First-principles data

| Formula | Space group | Case | Method | Remark | Result |
|---|---|---|---|---|---|
| dhcp elemental potassium | - | - | r2SCAN meta-GGA | - | density of states within about 0.2 eV of the Fermi level 0.744 states/eV per atom; mean Fermi velocity 8.383 10⁵ m/s |
| monoclinic AgAl5 | P2/m | - | DFT (PBEsol) | - | density of states within about 0.2 eV of the Fermi level 0.362 states/eV per atom |
| monoclinic Ti4CN3 | C2/m | (010) slab, 6.0 Å thick film | DFT-LDA | doubtful | density of states within about 0.2 eV of the Fermi level 0.508 states/eV per atom |
| tetragonal SrN2 (strontium pernitride) | I4/mmm | (110) slab, 13.6 Å thick film | r2SCAN meta-GGA | - | density of states within about 0.2 eV of the Fermi level 0.561 states/eV per atom |
| δ′-niobium(III) nitride | - | - | WC | - | density of states within about 0.2 eV of the Fermi level 0.206 states/eV per atom; mean Fermi velocity 4.545 10⁵ m/s |
| gamma-TiCu | - | (101) slab, 8.3 Å thick film | r2SCAN meta-GGA | - | density of states within about 0.2 eV of the Fermi level 0.895 states/eV per atom |
| orthorhombic RuNbO4 | Cmmm | (100) slab, 13.0 Å thick film | DFT (PBEsol) | - | density of states within about 0.2 eV of the Fermi level 0.710 states/eV per atom |
| tetragonal CaCoNiP2 | I-4m2 | (100) slab, 7.7 Å thick film | DFT (PBEsol) | - | density of states within about 0.2 eV of the Fermi level 0.573 states/eV per atom; largest spin moment on one atom 0.004 μB |
| orthorhombic Ag2CuAl2 | Immm | - | DFT (PBE) | - | density of states within about 0.2 eV of the Fermi level 0.294 states/eV per atom; shear modulus (Hill average) 38.60 GPa; Young's modulus (Hill average) 102.2 GPa; Poisson's ratio (Hill average) 0.324; longitudinal speed of sound in a polycrystal 4.613 km/s; transverse speed of sound in a polycrystal 2.355 km/s |
| tetragonal Nb2VCN2 | I4/mmm | (110) slab, 8.6 Å thick film | DFT (PBEsol) | - | density of states within about 0.2 eV of the Fermi level 0.599 states/eV per atom |
| δ′-dititanium nitride | - | - | r2SCAN meta-GGA | - | density of states within about 0.2 eV of the Fermi level 0.415 states/eV per atom |
| FeSb2 | - | (010) film, about 13 Å thick, with Sn for the outermost Sb | DFT (PBEsol) | - | density of states within about 0.2 eV of the Fermi level 0.631 states/eV per atom; largest spin moment on one atom 1.354 μB |
| monoclinic PdNi | C2/m | (100) slab, 17.4 Å thick film | DFT (PBE) | - | density of states within about 0.2 eV of the Fermi level 1.627 states/eV per atom; spin polarisation near the Fermi level -80.37 %; largest spin moment on one atom 0.927 μB |
| rhombohedral Sc2CO | R-3m | - | DFT-LDA | - | density of states within about 0.2 eV of the Fermi level 0.085 states/eV per atom |
| α-wolfram | - | (110) slab, 11.2 Å thick film | DFT (PBEsol) | - | density of states within about 0.2 eV of the Fermi level 0.691 states/eV per atom |
| Ca3Hg2 | - | (100)-oriented film, with a thickness of about 8 Å | DFT (PBEsol) | doubtful | density of states within about 0.2 eV of the Fermi level 0.693 states/eV per atom |
| NiAl | - | (110) film, about 12 Å thick | revPBE | - | density of states within about 0.2 eV of the Fermi level 0.477 states/eV per atom |
| monoclinic TaW | P2/m | (010) slab, 20.4 Å thick film | r2SCAN meta-GGA | - | density of states within about 0.2 eV of the Fermi level 0.772 states/eV per atom |
| monoclinic NiAl5 | P2/m | (001) slab, 19.7 Å thick film | DFT (PBEsol) | doubtful: the cells may differ in a second way, such as a distortion that only some of them made, so their differences needn't come from the stated change | density of states within about 0.2 eV of the Fermi level 0.391 states/eV per atom |
| hexagonal TiTaAlC | P6_3mc | (11-20) slab, 7.7 Å thick film | r2SCAN meta-GGA | - | density of states within about 0.2 eV of the Fermi level 0.555 states/eV per atom |
| tetragonal V2CN | P4/mmm | (110) slab, 4.1 Å thick film | r2SCAN meta-GGA | - | density of states within about 0.2 eV of the Fermi level 0.984 states/eV per atom |
| Ta2C (ditantalum carbide) | - | (10-10)-oriented film, with a thickness of about 8 Å | DFT (PBEsol) | - | density of states within about 0.2 eV of the Fermi level 0.860 states/eV per atom |
| CsCl-type LiPb | - | (110) slab, 9.9 Å thick film | r2SCAN+D3(BJ) | - | density of states within about 0.2 eV of the Fermi level 0.436 states/eV per atom |
| pyrite-type platinum dibismuthide | Pa-3 | (001) slab, 6.7 Å thick film | DFT (PBEsol) | doubtful | density of states within about 0.2 eV of the Fermi level 0.327 states/eV per atom |
| hexagonal HfTaN2 | P-6m2 | - | vdW-DF2 | - | density of states within about 0.2 eV of the Fermi level 0.336 states/eV per atom; mean Fermi velocity 4.687 10⁵ m/s |
| orthorhombic ZrTa2C3 | Immm | (001) slab, 14.5 Å thick film | DFT (PBE) | - | density of states within about 0.2 eV of the Fermi level 0.287 states/eV per atom |
| hexagonal Ni4InSb | P-6m2 | (11-20) slab, 8.6 Å thick film | DFT (PBE) | - | density of states within about 0.2 eV of the Fermi level 0.799 states/eV per atom |
| α-AuTi3 | Pm-3m | (111) slab, 7.0 Å thick film | DFT (PBE) | - | density of states within about 0.2 eV of the Fermi level 1.602 states/eV per atom |
| orthorhombic PtPdGeSi | Pmn2_1 | (100) slab, 7.1 Å thick film | DFT-LDA | - | density of states within about 0.2 eV of the Fermi level 0.399 states/eV per atom |
| Ti3GaAl2 | - | (001) film, about 14 Å thick ({101} on the underlying tetragonal axes) | rev-vdW-DF2 | - | density of states within about 0.2 eV of the Fermi level 1.091 states/eV per atom |
| hexagonal ZrGe (zirconium monogermanide) | P6_3/mmc | (10-10) slab, 9.9 Å thick film | DFT (PBE) | doubtful | density of states within about 0.2 eV of the Fermi level 0.293 states/eV per atom |
| hexagonal NbCu | P6_3/mmc | (10-10) slab, 10.3 Å thick film | DFT (PBEsol) | - | density of states within about 0.2 eV of the Fermi level 0.799 states/eV per atom |